First-principles data

Crystal	System	Method	Remark	ΔE vs. polar Pca21 film [meV per formula unit]
Sc-doped polar orthorhombic ZrO2 (Pca2₁) with Sc on 6.25% of cation sites and charge-compensating vacancies on 1.56% of O sites	coherent with the (111) plane of the polar phase at +3% biaxial strain, in its own most stable orientation, one SQS supercell (Zr30Sc2O63)	DFT (LDA)	not checked against measurements; the polar phase is strongly distorted; the best-oriented polar phase is strongly distorted	0.0
Y-doped polar orthorhombic ZrO2 (Pca2₁) with Y on 6.25% of cation sites and charge-compensating vacancies on 1.56% of O sites	coherent with the (001) plane of the polar phase at -2% biaxial strain, in its own most stable orientation, one SQS supercell (Zr30Y2O63)	DFT (LDA)	not checked against measurements	-25.2
antipolar orthorhombic (Pbca) HfO2 with Ce on 6.25% of the cation sites	clamped to the polar phase's (111) plane at -2% biaxial strain, in its own lowest orientation, one quasi-random Hf30Ce2O64 cell	r2SCAN+rVV10	not checked against measurements	-16.6
polar orthorhombic (Pca21) Hf0.5Zr0.5O2 with Ce on 6.25% of the cation sites	clamped to the polar phase's (111) plane at -2% biaxial strain, in its own lowest orientation, one quasi-random Hf15Zr15Ce2O64 cell	r2SCAN+rVV10	not checked against measurements	-0.3
monoclinic (P21/c) HfO2 with Mg on 3.12% of the cation sites and compensating vacancies on 1.56% of the O sites	clamped to the polar phase's (001) plane at +1% biaxial strain, in its own lowest orientation, one quasi-random Hf31MgO63 cell	DFT (r2SCAN)	not checked against measurements	-55.9
tetragonal P42/nmc HfO2 with Ba substituting 3.12% of the cation sites and charge-compensating vacancies on 1.56% of the O sites	coherent with the (111) plane of the polar phase at -3% biaxial strain, in its own most stable orientation, one SQS supercell (Hf31BaO63)	DFT (LDA)	the same calculation in r2SCAN+rVV10 missed its lab check; the tetragonal cell is distorted, and is tetragonal only on average	4.2
Ba-doped polar orthorhombic ZrO2 (Pca2₁) with Ba on 3.12% of cation sites and charge-compensating vacancies on 1.56% of O sites	coherent with the (111) plane of the polar phase at +3% biaxial strain, in its own most stable orientation, one SQS supercell (Zr31BaO63)	DFT (PBEsol)	not checked against measurements	0.0
antipolar orthorhombic (Pbca) HfO2	clamped to the polar phase's (101) plane at +2% biaxial strain, in its own lowest orientation	DFT (PBEsol)	not checked against measurements	-9.1